Calculated properties

- the aqueous cleavage of the Si-Si bond of SiH2(SiH3)-SiH3 (a cluster model of silicon) by F⁻, 4 further explicit waters, etchant at 1 mol/L, associative path: DLPNO-CCSD(T)/CBS//B3LYP-D4 plus ωB97M-V/SMD solvation (remark: this method missed its lab check) largest free energy barrier at 25 °C measured from the reactants or any preceding minimum 120.3 kJ/mol, log₁₀(k_TST/s⁻¹) per bond (25 °C, [etchant] = 1 M) -8.3
- baddeleyite (ZrO₂), Ir_Zr center, charge -2, spin 1/2, about C1 symmetry, nucleus: Zr with 7 O at 2.05 to 2.22 Å, 3.58 Å from the atom with the most spin: r2SCAN on HSE06 geometries (remark: this charge is never the stable one) net spin within the atom's Voronoi cell 0.002 electrons
- polar Pca2₁ phase of HfO₂ with 6.25 cat.% La and H on 3.12% of anion sites, at zero stress, single quasirandom Hf₃₀La₂O₆₂H₂ supercell without domain walls, tensor axes: 1 long axis, 3 along P (P = 0 in fluorite): DFT (LDA) (remark: not checked against measurements) piezoelectric charge constant d33 -2.9 pm/V, piezoelectric charge constant d31 -1.6 pm/V, piezoelectric charge constant d32 -1.7 pm/V, piezoelectric charge constant d15 -1.8 pm/V, piezoelectric charge constant d24 6.6 pm/V, d33,f (clamped film, along c) -4.11 pm/V
- 4H-SiC, Pd_Si center, 4H polytype, charge -2, spin 1, on the hexagonal site of Si, about C3v symmetry, nucleus: Si with 4 C at 1.83 to 1.90 Å, 3.07 Å from the atom with the most spin, mean of 6 alike: DD-PBE0 on HSE06 geometries (remark: the ground state is unsure; the isotropic part lacks core polarization) ²⁹Si isotropic hyperfine coupling constant 1.03 MHz, A_dip(²⁹Si) (A∥ = A_iso + 2A_dip) -0.26 MHz
- AlN(0001) with an F to top-Al ratio of 3:4, recoil ejection of F from the surface, 1.00 nm² slab at 0 K, F launched at 8.005 eV along the outward normal from 0.49 Å below the top atom, 2 bonds to substrate Al, single run: r2SCAN molecular dynamics (remark: the fragment may still share charge with the slab where its flight was stopped) magnetic moment from the spin density inside the F's atomic spheres at a simulation time of 6.11 fs 0.00 Bohr magnetons, magnetic moment from the spin density inside the F's atomic spheres at a simulation time of 12.93 fs 0.00 Bohr magnetons, magnetic moment from the spin density inside the F's atomic spheres at a simulation time of 19.49 fs 0.00 Bohr magnetons, magnetic moment from the spin density inside the F's atomic spheres at a simulation time of 28.68 fs 0.00 Bohr magnetons, magnetic moment from the spin density inside the F's atomic spheres at a simulation time of 39.5 fs 0.00 Bohr magnetons, magnetic moment from the spin density inside the F's atomic spheres at a simulation time of 49.66 fs 0.34 Bohr magnetons
- a free-standing (101) film of 6 cation layers cut from tetragonal (P42/nmc) Hf0.5Zr0.5O2, indexed on a 3.6 × 3.6 × 5.2 Å cell, Hf and Zr in alternate planes, bare, doped with 1 Si for Hf per 45 Å² cell, dopants in the outermost cation layer: PBEsol on r2SCAN+rVV10 geometries (remark: not checked against measurements; the doped film is only metastable) solution energy with α-cristobalite consumed and monoclinic HfO₂ released 0.474 eV per Si, Δ(E_vac,near − E_vac,far) on doping (faces near to and far from the dopants) 0.11 eV
- Si (Fd3̄m), molybdenum impurity on a silicon site at a pure-edge Lomer dislocation, Burgers vector 1/2⟨110⟩, line along ⟨110⟩, glide plane (001), core structure: 5/7 ring, one defect per 15.4 Å of line: DFT-r2SCAN (remark: the crystal between the cell's cores is strongly sheared) Mo nearest-neighbour distance at the dislocation core (q = 0) 2.46 Å, Loewdin partial charge of the molybdenum atom at the dislocation core, for overall defect charge 0 0.35 e, Hirshfeld μ(Mo), core site, charge state 0 1.42 Bohr magnetons, distance of the lowest-energy site from the dislocation core centre, charge state 0 6.1 Å, excess Voronoi cell volume in the defect-free core at its preferred segregation site (charge state 0) -0.7 %
- zinc-blende GaAs (F-43m), Ga on As's site next to Te on As's site, in its lowest form at each charge: DD-r2SCAN relaxation volume ΔV_rel of the -1 charge state, Fermi energy at the valence band edge 17.6 Å3, relaxation volume at charge -1, Fermi level at the bottom of the conduction band -0.7 Å3, min. slope of formation energy vs. (001) biaxial tensile strain across orientational variants of the defect, q = -1, EF = VBM -96 meV/%, biaxial strain coefficient of the defect formation energy ((001) plane, tensile positive), highest value over all orientations, charge state -1, Fermi energy at the valence-band edge -91 meV/%, minimum ∂E_form/∂ε over orientations, uniaxial tension along [110] with lateral relaxation, charge state -1, Fermi level at Ev -47 meV/%, max. dE_f/dε over orientations (uniaxial stress ∥ [110], tensile ε > 0, q = -1, EF = E_VBM) -43 meV/%
- monoclinic HfO₂(001) hydroxylated to 7.6 bridged OH groups/nm², Cl atom (bonded to Al; accepting an H bond from O; one of 2 alike) of intact adsorbed AlCl3, 0.95 nm⁻² coverage: HSE06 ΔSCF on r2SCAN+rVV10 geometries (remark: not checked against measurements; at best metastable, as a reacted form is lower) chemical shift ΔEb of the chlorine 2p3/2 binding energy relative to chlorine bonded to aluminum in AlCl₃ vapour -2.18 eV
- the gas-phase ligand exchange Ta(CH3O)2(CH3)3 + Al(CH3)3 → Ta(CH3O)(CH3)4 + Al(CH3O)(CH3)2: CCSD(T)//ωB97X-D3(BJ) (remark: not checked against measurements) enthalpy change from reactants to products at 298 K 59.6 kJ/mol
- bare GaP(110), etch step *PH2 + *PH → *P + PH3(g) (PH3 forming from PH2 and a neighbouring PH; once the site has reacted with 3 HBr), 1.25 nm² cell: HSE06-D3(BJ)//r2SCAN+rVV10 (remark: not checked against measurements; the initial surface may have a lower form; the product's form varies between like surfaces) Ea,rev (from adsorbed products) 0.90 eV
- silicon–hydrogen bond cleavage by the NH₂O⁻ ion in water for silicon modeled as a Si(SiH₃)₂F-H cluster, 3 additional explicit water molecules, 1 M etchant, associative pathway, not the lowest path found: ωB97M-V/SMD//B3LYP-D4 (remark: this method missed its lab check; rough, as a constrained structure stands in for a saddle) largest free energy barrier at 25 °C measured from the reactants or any preceding minimum 82.7 kJ/mol
- hydroxylated (101) face of α-cristobalite SiO₂ with 4.9 OH nm⁻² present as single silanols, band of the Si-O stretch of OH bonded to Si (mixed with the bend of CH bonded to two C and Hf; the lower in wavenumber of 2 such; 2 modes per cell) at the reacting site after the step O-H* + HfCp(NMe2)3 → O-Hf(C5H5)(NMe2)2* + HNMe2, simulation cell of 1.6 nm²: rev-vdW-DF2 (remark: the product may have lower forms) bond length averaged over the stretching bonds 1.643 Å
- an intermediate of the gas-phase insertion RhCl(CO)2 + GeH2 → Rh(GeH2Cl)(CO)2, singlet, with both the old and the new bonds, off the path: ωB97M-V//ωB97X-D3(BJ) (remark: not checked against measurements) enthalpy relative to the separated reactants at 298 K -214.6 kJ/mol
- A-type La₂O₃, C_O center, net spin moment: 1 μB for charge +1, 2 μB for charge 0, metastable defect configuration for charge +1: HISS + one-dimensional multiphonon theory with HSE06 coupling (remark: one charge is never the lowest (negative U); a lower electronic state was found; the host also self-traps holes; depends on where the coupling is taken; such values missed their lab check badly, and real capture can be far faster) direct nonradiative multiphonon hole capture cross section at T = 300 K, initial charge state 0 3.2e-22 cm²
- tetragonal perovskite PbTiO₃, Mn_Ti center: DFT-HSE06 (remark: less sure for a partly filled d or f shell; a charge may not be stable; the host's gap is unsure; this method missed its lab check) (2-/3-) charge transition level above the VBM 2.91 eV, (2-/3-) charge transition level below the CBM 0.21 eV